Computed values

Sc₂Rh₂Zn (space group C2/c) by r²SCAN → incompressibility 114 GPa
CuZnGe₂O₆ (space group C2/c) by r2SCAN+U → principal EFG component Vzz at the Cu site 19.9 ×10²¹ V/m², ηQ(Cu) 0.00, Cu NQCC (absolute value) 106 MHz, max. NQR freq. (Cu) 53.0 MHz, principal EFG component Vzz at the Zn site -3.10 ×10²¹ V/m², ηQ(Zn) 0.65
rhombohedral samarium oxyfluoride by HSE (remark: 4f levels left out) → calculated Eg (direct) 6.24 eV
Mg₇Bi₅ (space group C2/m) by r2SCAN+rVV10 → L* value 72, CIELAB a* -1, CIELAB b* -7, C*ab 7